First-principles data

Crystal & System & Method & Remark & Initial-state O 1s core-level binding energy shift relative to the O average in the defect-free film [eV] & O 1s BE shift (initial state only, same atom, defective minus pristine) [eV] \\
\hline
amorphous InGaZnO4 (a-InGaZnO4) & O atom (bonded to 2 In, 1 Ga and 1 Zn; to 2 In and 1 Zn without the defect; 2.42 Å from the defect) at an O vacancy (charge +2; the missing O was bonded to 1 In, 1 Ga and 2 Zn; nearest metals Ga at 2.0 Å, Zn at 2.1 Å, Zn at 2.2 Å, In at 2.4 Å and Ga at 3.5 Å) & r2SCAN meta-GGA & not checked against measurements; a learned potential made the glass; without the cell's charged background, about 0.2 eV higher per unit of positive charge; with the core hole its sign may differ & 0.11 & 0.67 \\